Calculated properties

When a Li_Mg-Li_Mg pair in MgO (charge 0, spin 1, about D2h symmetry, nucleus: Mg with 6 O at 2.04 to 2.12 Å, 2.1 Å from the atom with the most spin, mean of 4 alike) is calculated with HSE06 (remark: HSE06, which gave the structure, may spread the hole too far; the isotropic part lacks core polarization), the smallest-magnitude principal value of the ²⁵Mg hyperfine tensor is 1.48 MHz, the ²⁵Mg principal hyperfine coupling constant of intermediate magnitude is 2.39 MHz and the ²⁵Mg principal hyperfine coupling constant of largest magnitude is 2.41 MHz.